Calculations on the gas-phase dissociative ionization e⁻ + triaz → (CH3)2CHNNN + iPr⁺ + 2 e⁻ (parent molecule: the neutral radical of the 1,3-diisopropyltriazenido ligand) with PBE0-D3(BJ)//ωB97X-D3(BJ) (remark: not checked against measurements) yield a thermochemical threshold energy at 0 K of 8.05 eV.
With optB88-vdW//r2SCAN+rVV10, we obtain for the reaction Zr(NMe2)4 → C8H23N4Zr* + H* (by C-H scission; Zr(NMe2)4 = tetrakis(dimethylamido)zirconium) on bare Co(0001) (0.84 nm² cell) (remark: r2SCAN+rVV10 missed its lab check on barriers; crowded by its periodic images) an activation barrier (from the adsorbed state) of 0.76 eV and a transition-state energy (relative to the separated reactants) of -1.82 eV.
With RPBE on r2SCAN+rVV10 geometries, we obtain for single Ta atom on freestanding pristine monolayer InSe (remark: the same calculation in r2SCAN+rVV10 missed its lab check; the atom pulls one of the sheet's from its place; a lower state that displaces an atom of the sheet isn't counted) a binding energy (at its deepest site, against the free atom, positive if bound) of 4.30 eV.
With optB88-vdW//rev-vdW-DF2, we obtain for an adlayer of NH2 on Si-terminated IrSi(011) (axes b < a < c) (1.57 nm² cell) (remark: not checked against measurements) a mean formation energy per adsorbate (0.6 per nm², against NH3(g) and H2(g)) of -0.95 eV, a mean formation energy per adsorbate (2.5 per nm², against NH3(g) and H2(g)) of -0.88 eV and a mean formation energy per adsorbate (5.1 per nm², against NH3(g) and H2(g)) of -0.89 eV.
With r2SCAN-D4//PBE0-D3(BJ), we obtain for the gas-phase reaction Al(CH3CH(CH3)O)(C2H5)2 → AlH(CH3CH(CH3)O)(C2H5) + C2H4 (remark: the same calculation in ωB97M-V missed its lab check on main-group barriers) an activation enthalpy at 298 K (one step) of 131.6 kJ/mol.
With rev-vdW-DF2, we obtain for the conversion of adsorbed CH₂C(O)CHC(CH₂)O and adsorbed oxygen into adsorbed CH₂C(O)CHC(CH)O and adsorbed OH on Ru(101̄1) (remark: not checked against measurements) a reaction energy (each species adsorbed separately) of 0.72 eV.
Calculations on an ordered monolayer of the phosphonic acid C6H7O3P (R-PO(OH)2 → RPO3H* + H*, R = phenyl, H* on a surface anion) on pristine (1̄11) facet of monoclinic-phase HfO₂ (2.29 molecules per nm², 1 per cell) with optB88-vdW on rev-vdW-DF2 geometries (remark: not checked against measurements; protons moved, so the layer isn't quite the equation's product) yield a reaction energy per molecule (from the uncoated surface and the gas, negative if favourable) of -3.95 eV.
Calculations on Fe-substituted wurtzite AlN (16.7% cation-site substitution) (stress-free, one quasi-random Al40Fe8N48 cell) with r2SCAN (remark: the same calculation in r2SCAN+rVV10 missed its lab check; an electronic state is unsure) yield an optical permittivity perpendicular to c of 4.90 and an optical permittivity along c of 5.18.
With r2SCAN+rVV10, we obtain for the reaction SiH2* → SiH* + H* (decomposition of an adsorbed fragment; the group's H moves to a surface Si atom that is two bonds from its site) bridging the two atoms of one dimer (Si and Si) on otherwise bare Si(001)-(2×1) with one Ge atom immediately beneath the site (2.36 nm² cell) (remark: the path was followed in a higher electronic state) a length of the new H-Si bond in the product of 1.49 Å.
With PBEsol, we obtain for Ru_4 cluster supported on a MoSe₂ monolayer (lowest form found, unreacted with the surface) (remark: the same calculation in r2SCAN+rVV10 missed its lab check; rests on an intact structure that is metastable against reacting with the surface) an energy to split into adsorbed clusters of 2 and 2 atoms of 4.59 eV.
Calculations on (0001)-oriented wurtzite Al₀.₆₇Sc₀.₃₃N between short-circuited tantalum-terminated TaN(111) electrodes (8 cation planes thick, ordered alloy with zigzag chains of the rarer cation, rock-salt TaN strained to fit the film, abrupt single-domain model) with PBEsol on r2SCAN+rVV10 geometries (remark: the same calculation in HSE06 missed its lab check; the electrode is strained by up to 5.4%; a band edge is near the Fermi level in r2SCAN+rVV10, so carriers may spill into the film) yield an electron barrier (interface that the polarization points away from) of 0.61 eV, an electron barrier (interface that the polarization points toward) of -0.04 eV, a hole barrier (interface that the polarization points away from) of 1.98 eV and a hole barrier (interface that the polarization points toward) of 2.64 eV.
With r2SCAN+rVV10, we obtain for (0001)-oriented wurtzite Al₀.₆₇Sc₀.₃₃N between short-circuited titanium-terminated TiN(111) electrodes (8 cation planes thick, ordered alloy with zigzag chains of the rarer cation, rock-salt TiN strained to fit the film, abrupt single-domain model, with 1 N added for each outermost cation at its top interface, polarized toward the top interface, planes counted from the interface that the polarization points away from) (remark: not checked against measurements; the electrode is strained by up to 5.6%) an out-of-plane polar cation-anion offset in cation plane 7 of 0.55 Å and an out-of-plane polar cation-anion offset in cation plane 8 of 0.56 Å.